Computed values

BEEF-vdW predicts that Li substituting for Cu in Ti2FePt2CuAl2 [P-4m2, no. 115] (1 in 4) has a DOS near EF (about ±0.4 eV) of 0.513 states/eV per atom, a spin polarisation near the Fermi level of 18.38 %, a net spin magnetization integrated over the cell of 5.974 μB and a maximum site-projected spin moment of 1.632 μB.
DFT (PBEsol) predicts that LaIrCoP2 [I-4m2, no. 119] has a DOS near EF (about ±0.4 eV) of 0.651 states/eV per atom.
DFT (PBEsol) gives K substituting for Ba in Ba2NiO4 [I4/mmm, no. 139] (25% K) a DOS near EF (about ±0.4 eV) of 0.885 states/eV per atom, a spin polarisation near the Fermi level of -48.67 %, a net spin magnetization integrated over the cell of 2.702 μB and a maximum site-projected spin moment of 0.555 μB.
SOGGA gives alpha-tin [Fd-3m, no. 227] a DOS near EF (about ±0.4 eV) of 0.086 states/eV per atom.